Computed values

formula & symmetry & method & result \\
\hline
CrReO4F2 & P1 & r²SCAN+U & bulk modulus 40 GPa \\
LiLaFeTe3 & Cmcm, orthorhombic & r2SCAN & spin polarisation of the current along its most favourable direction 0.0 %; max. AM spin splitting 0.00 eV; average altermagnetic spin splitting 0.000 eV; energy of the lowest non-altermagnetic order relative to the lowest altermagnetic order -2.7 meV per magnetic atom \\